{"formula": "(Lu,Ta)-codoped HfO2 in the non-polar Pbcn phase, with Lu on 6.25% and Ta on 6.25% of cation sites", "case": "zero stress, one Hf28Lu2Ta2O64 special quasirandom structure (SQS)", "xc": "r2SCAN", "remark": "not checked against measurements", "ΔE vs. Pca2_1 [meV per formula unit]": 15.0}
{"formula": "an isolated pair of neutral Mg and Pb atoms", "case": "lowest electronic state found, spin-unrestricted", "xc": "scalar-relativistic r2SCAN", "S² expectation value at an internuclear distance of 1.2 Å": 2.01, "S² expectation value at an internuclear distance of 1.3 Å": 2.03, "S² expectation value at an internuclear distance of 1.4 Å": 2.04, "S² expectation value at an internuclear distance of 1.5 Å": 2.05, "S² expectation value at an internuclear distance of 1.6 Å": 2.06, "S² expectation value at an internuclear distance of 1.8 Å": 2.09}